Calculated properties

Compound & Symmetry & System & Theory & Remark & ΔE$_{f}$ relative to the most stable N site (Zr-rich limit set by E$_{f}$ = 0 for a native defect) [eV] & ΔE$_{f}$ relative to the most stable N site (Si-rich limit set by E$_{f}$ = 0 for a native defect) [eV] & Defect formation energy relative to the lowest-energy N site, with chemical potentials halfway between their extremes [eV] \\
\hline
ZrSi$_{2}$ (zirconium silicide) & Cmcm & off-center N on the Si site, Wyckoff 4c site of Si, shortest interatomic distance 2.60 Å (to Si) & DFT-r2SCAN & not checked against measurements & 0.92 & 3.07 & 0.92 \\